Computed values

cubic RhPdCuIn (space group F$\bar{4}$3m) by r²SCAN → avg. Bader vol. (Rh) 17.1 Å³, avg. Bader vol. (Pd) 16.6 Å³, avg. Bader vol. (Cu) 11.7 Å³, avg. Bader vol. (In) 14.2 Å³
monoclinic Na$_2$MnZr$_2$S$_6$ (space group C2/m) by r²SCAN → avg. Bader vol. (Na) 9.3 Å³, avg. Bader vol. (Mn) 11.6 Å³, avg. Bader vol. (Zr) 12.3 Å³, avg. Bader vol. (S) 30.7 Å³
MnIr4Al5 (space group P4/mmm) by r²SCAN → avg. Bader vol. (Mn) 16.2 Å³, avg. Bader vol. (Ir) 23.0 Å³, avg. Bader vol. (Al) 5.4 Å³
hexagonal Mg$_2$Zn (space group P6$_2$22) by r²SCAN → avg. Bader vol. (Mg) 9.9 Å³, avg. Bader vol. (Zn) 38.6 Å³
orthorhombic Mn$_2$O$_3$Br (space group Pnma) by r2SCAN+U → avg. Bader vol. (Mn) 8.1 Å³, avg. Bader vol. (O) 12.7 Å³, avg. Bader vol. (Br) 27.7 Å³
palmierite-type Ba3Nb2O8 (space group R-3m) by r²SCAN → avg. Bader vol. (Ba) 23.9 Å³, avg. Bader vol. (Nb) 11.3 Å³, avg. Bader vol. (O) 16.5 Å³
orthorhombic Ca$_2$NiSn$_2$ (space group Pmmn) by r²SCAN → avg. Bader vol. (Ca) 15.4 Å³, avg. Bader vol. (Ni) 20.8 Å³, avg. Bader vol. (Sn) 36.1 Å³
monoclinic C$_{13}$H$_{17}$Cl$_2$NO (space group P2$_1$) by r2SCAN+rVV10 → avg. Bader vol. (C) 9.2 Å³, avg. Bader vol. (H) 5.9 Å³, avg. Bader vol. (O) 19.4 Å³, avg. Bader vol. (N) 9.9 Å³, avg. Bader vol. (Cl) 31.9 Å³
cubic BaAgSi (space group P2$_1$3) by r²SCAN → avg. Bader vol. (Ba) 29.0 Å³, avg. Bader vol. (Ag) 27.1 Å³, avg. Bader vol. (Si) 26.2 Å³
monoclinic Mg$_2$Al$_5$ (space group C2/c) by r²SCAN → avg. Bader vol. (Mg) 6.3 Å³, avg. Bader vol. (Al) 22.1 Å³
tetragonal GaGeMoO$_6$ (space group P4$_2$nm) by r2SCAN+U → avg. Bader vol. (Ga) 6.9 Å³, avg. Bader vol. (Ge) 6.1 Å³, avg. Bader vol. (Mo) 9.3 Å³, avg. Bader vol. (O) 11.5 Å³
hexagonal Sc$_5$ZrIn$_3$ (space group P6$_3$/mcm) by r²SCAN → avg. Bader vol. (Sc) 14.1 Å³, avg. Bader vol. (Zr) 22.8 Å³, avg. Bader vol. (In) 37.7 Å³
trigonal RbCeMgBr$_6$ (space group P$\bar{3}$1c) by r2SCAN+U → avg. Bader vol. (Rb) 30.4 Å³, avg. Bader vol. (Ce) 21.2 Å³, avg. Bader vol. (Mg) 6.1 Å³, avg. Bader vol. (Br) 43.2 Å³
triclinic C$_{19}$H$_{15}$NO$_2$S (space group P$\bar{1}$) by r2SCAN+rVV10 → avg. Bader vol. (C) 10.8 Å³, avg. Bader vol. (H) 6.9 Å³, avg. Bader vol. (O) 18.7 Å³, avg. Bader vol. (N) 11.6 Å³, avg. Bader vol. (S) 5.8 Å³
triclinic V$_6$GaAl$_2$ (space group P$\bar{1}$) by r²SCAN → avg. Bader vol. (V) 13.0 Å³, avg. Bader vol. (Ga) 17.6 Å³, avg. Bader vol. (Al) 14.5 Å³
orthorhombic ZnPt$_2$RhO$_6$ (space group Cmmm) by r²SCAN → avg. Bader vol. (Zn) 9.6 Å³, avg. Bader vol. (Pt) 12.9 Å³, avg. Bader vol. (Rh) 15.3 Å³, avg. Bader vol. (O) 10.1 Å³
Sr3Au8 (space group Immm) by r²SCAN → avg. Bader vol. (Sr) 18.8 Å³, avg. Bader vol. (Au) 26.3 Å³
AgBSe2 (space group I-42d) by r²SCAN → avg. Bader vol. (Ag) 20.6 Å³, avg. Bader vol. (B) 7.1 Å³, avg. Bader vol. (Se) 24.4 Å³
trigonal SbTe$_2$ (space group P$\bar{3}$m1) by r2SCAN+rVV10 → avg. Bader vol. (Sb) 24.2 Å³, avg. Bader vol. (Te) 35.6 Å³
tetragonal La$_2$Ir$_2$In (space group P4/mbm) by r²SCAN → avg. Bader vol. (La) 20.9 Å³, avg. Bader vol. (Ir) 25.9 Å³, avg. Bader vol. (In) 25.4 Å³
orthorhombic Pt$_2$B (space group Pnma) by r²SCAN → avg. Bader vol. (Pt) 17.4 Å³, avg. Bader vol. (B) 5.5 Å³
tetragonal Na$_2$CaEuF$_8$ (space group I$\bar{4}$m2) by r²SCAN → avg. Bader vol. (Na) 8.0 Å³, avg. Bader vol. (Ca) 11.3 Å³, avg. Bader vol. (Eu) 13.3 Å³, avg. Bader vol. (F) 14.7 Å³
monoclinic Mg$_5$InAl (space group C2/c) by r²SCAN → avg. Bader vol. (Mg) 10.1 Å³, avg. Bader vol. (In) 52.3 Å³, avg. Bader vol. (Al) 52.5 Å³
tetragonal TiVPt$_2$ (space group P4/mmm) by r²SCAN → avg. Bader vol. (Ti) 9.7 Å³, avg. Bader vol. (V) 9.9 Å³, avg. Bader vol. (Pt) 19.8 Å³